Crystal & Functional & Remark & Minimum energy thermochemically required for the reaction at 0 K [eV] \\
\hline
the gas-phase dissociative ionization e⁻ + Ru(allyl)2(CO) → Ru(allyl)(CO) + allyl⁺ + 2 e⁻ & ωB97M-V//ωB97X-D3(BJ) & not checked against measurements & 10.79 \\
gas-phase electron-impact dissociative ionization e + RhOCl → RhO⁺ + Cl + 2e & r²SCAN-D4//ωB97X-D3(BJ) & not checked against measurements & 12.32 \\
dissociative electron attachment to gas-phase Rh(OAc)2 forming OAc⁻ and Rh(OAc) & r²SCAN-D4//ωB97X-D3(BJ) & not checked against measurements & 1.15 \\
gas-phase dissociative ionization e⁻ + SiH2(NEt2) → SiH2 + NEt2⁺ (rearranged) + 2 e⁻ & CCSD(T)//ωB97X-D3(BJ) & not checked against measurements & 8.05 \\